Computed values

OCH₃-functionalized α-cristobalite SiO₂(101) (4.9 groups/nm²), surface Si atom (bonded to 4 O; 2.8 Å below the surface's top heavy atom; one of 4 alike) by PBEsol ΔSCF on r²SCAN+rVV10 geometries (remark: its lab check passed, but had no case like this) -> core-level Si 2p3/2 binding energy (from the vacuum level, calibrated to one measured line) 107.25 eV, core-level Si 2p3/2 binding-energy shift (relative to the substrate's own line) -0.14 eV